Calculated properties

1. inward diffusion of Cl at the Mo/Si-terminated tetragonal MoSi2(110) surface, Cl coverage 1.9 nm⁻², inward, lowest-energy surface site → lowest-energy site at 2.15–4.3 Å depth: BEEF-vdW + harmonic transition-state theory on rescaled rev-vdW-DF2 geometries and vibrations (remark: not checked against measurements; a lower route may have been missed; the saddle leads to a state with a displaced host atom) log₁₀ rate constant (s⁻¹) at 200 °C -94.6, log₁₀ rate constant (s⁻¹) at 300 °C -76.1, log₁₀ rate constant (s⁻¹) at 400 °C -63.1
2. outward diffusion of P at the Si-terminated C54-TiSi2(111) surface, axes a < b < c, 1.5 P atoms/nm², from its most stable site up to 2.15 Å deep to that on the surface: RPBE + harmonic transition-state theory on rescaled rev-vdW-DF2 geometries and vibrations (remark: not checked against measurements; the clean surface is partly reconstructed; a host atom moved far off its site; metastable, as a structure with a displaced host atom lies over 1 eV lower; the saddle leads to a state with a displaced host atom) log₁₀ rate constant (s⁻¹) at 200 °C 6.0, log₁₀ rate constant (s⁻¹) at 300 °C 7.2, log₁₀ rate constant (s⁻¹) at 400 °C 8.0